First-principles data

At the r²SCAN level, the (01-18) surface of Ga2Ti5N3 in R-3m shows a work function of 3.4 eV. At the r2SCAN+rVV10 level, the alpha-Hg(11-20) surface in R-3m, No. 166 shows a work function of 4.4 eV. When Hg (solid, R-3m) is measured, the work function is 4.49 eV (83 to 234 K, photoelectric threshold). According to r²SCAN, a (010)-oriented surface of nickel gallium germanide Ni4GaGe3 in Cm, No. 8 (no spin) has a work function of 4.8 eV. According to r²SCAN, a (012)-oriented surface of molybdenum cobalt boride MoCoB in Pnma, No. 62 (no spin) has a work function of 4.5 eV.